{"formula": "GaN(10-10) with adsorbed NH2 (one per top Ga) and H (one per top N)", "case": "reaction N-H* + Ga(NMe2)3 → N-Ga(NMe2)2* + HNMe2 (first ligand exchange), 0.99 nm² surface cell", "xc": "r2SCAN+rVV10", "Bader net atomic charge on the reacting H atom, transition state [e]": 0.48, "Bader net atomic charge on the reacting Ga atom, transition state [e]": 1.74}
{"formula": "bare GaAs(110)", "case": "etch step *AsH2 + *AsH → *As + AsH3(g) (AsH3 forming from AsH2 and a neighbouring AsH; once the site has reacted with 3 HCl), 1.35 nm² cell", "xc": "r2SCAN+rVV10", "remark": "charges from the smooth valence density", "partial charge (Bader) on the reacting hydrogen at the transition state [e]": 0.02}